The reaction Ru(tmm)(CO)3 → Ru(tmm)(CO)2* + CO (Ru(tmm)(CO)3 = tricarbonyl(trimethylenemethane)ruthenium) at a full inhibitor layer of butyltrihydroxysilane (bound by Si(nBu)(OH)3 → SiC4H11O3* + H*; 2.8 per nm²) on methylated amorphous SiO2 (a model of SiOCH), with 2.8 Si-CH3 and 1.4 OH per nm² (1.45 nm² cell, gas at 10 Pa) was studied in transition-state theory on optB88-vdW//r2SCAN+rVV10 (remark: not checked against measurements; a surface atom is drawn up, over an unknown barrier; an unconfirmed saddle; one patch of a glass that a learned potential made; the slab may have a lower form; with estimated vibrations), where its log₁₀ of the net reaction rate per surface site (s⁻¹) at 150 °C, side reactions ignored equals -15.8, its log₁₀ of the net reaction rate per surface site (s⁻¹) at 250 °C, side reactions ignored equals -12.9 and its log₁₀ of the net reaction rate per surface site (s⁻¹) at 350 °C, side reactions ignored equals -10.9.